First-principles data

Calculations on Ni<sub>4</sub>MgNd [F-43m] with r²SCAN yield a ΔE<sub>f</sub> of -0.27 eV atom⁻¹.
With r²SCAN, we obtain for Mo<sub>2</sub>SiC [P6<sub>3</sub>/mmc] a ΔE<sub>f</sub> of -0.10 eV atom⁻¹.
Calculations on In<sub>2</sub>YBa<sub>3</sub>O<sub>4</sub> [P2<sub>1</sub>/m] with r²SCAN yield a ΔE<sub>f</sub> of -2.43 eV atom⁻¹.
Calculations on NdCo2Al [C2/m] with r²SCAN yield a ΔE<sub>f</sub> of -0.19 eV atom⁻¹.